Simulation summary

ordered NaBeAs0.5P0.5 (P-6m2, No. 187), temperature: 300, mass of: As, mass: 31.0 by Boltzmann equation in PET-MAD, on a structure that the potential relaxed and DFT didn't, with As's mass set to 31 => MLIP-BTE ⟨κl⟩ at room temperature with one element assigned a different mass 14.48 W/m·K, phonon thermal conductivity κph in the best heat-conducting direction at room temperature with the mass of one atomic species altered (Boltzmann transport, machine learning interatomic potential) 19.43 W/m·K, lattice thermal conductivity along the least conductive direction at room temperature (BTE, machine-learned potential, atomic mass of one element changed) 4.60 W/m·K, lattice thermal conductivity anisotropy ratio κ_max/κ_min at room temperature (BTE, machine-learned potential, one element's mass changed) 4.22, average isotopically pure lattice thermal conductivity at room temperature (BTE, machine-learning potential, atomic mass of one element changed) 14.48 W/m·K, mean frequency-normalised phonon broadening at room temperature from Boltzmann transport using an ML force field with one element's atomic mass artificially changed 0.9 %